Simulation summary

Formula; Space group; Theory; Result
BaS4O13; C2/c; r2SCAN meta-GGA; "mean Bader basin volume (Ba) 23.9 Å³; mean Bader basin volume (S) 4.1 Å³; mean Bader basin volume (O) 16.6 Å³"
Mg2SiO4 (dimagnesium silicate); P-3m1, no. 164; r2SCAN meta-GGA; "mean Bader basin volume (Mg) 4.7 Å³; mean Bader basin volume (Si) 2.8 Å³; mean Bader basin volume (O) 15.2 Å³"
Mg6IrPt5; Cmmm, no. 65; r2SCAN meta-GGA; "mean Bader basin volume (Mg) 5.0 Å³; mean Bader basin volume (Ir) 25.9 Å³; mean Bader basin volume (Pt) 25.5 Å³"
IrPd2In4; I4/mmm; r2SCAN meta-GGA; "mean Bader basin volume (Ir) 22.3 Å³; mean Bader basin volume (Pd) 19.4 Å³; mean Bader basin volume (In) 18.3 Å³"
Ti2RuPd; P4/mmm, no. 123; r2SCAN meta-GGA; "mean Bader basin volume (Ti) 9.7 Å³; mean Bader basin volume (Ru) 20.2 Å³; mean Bader basin volume (Pd) 20.4 Å³"
C22H28Br2N4O2PdS2; P-1, no. 2; r2SCAN+rVV10; mean Bader basin volume (Br) 36.3 Å³
Zr3SbN; Cmcm, no. 63; r2SCAN meta-GGA; "mean Bader basin volume (Zr) 16.1 Å³; mean Bader basin volume (Sb) 29.8 Å³; mean Bader basin volume (N) 13.1 Å³"
UTa2OS6Cl6; P-1; r2SCAN+rVV10; "mean Bader basin volume (U) 18.0 Å³; mean Bader basin volume (Ta) 10.9 Å³; mean Bader basin volume (O) 12.1 Å³; mean Bader basin volume (S) 25.8 Å³; mean Bader basin volume (Cl) 31.0 Å³"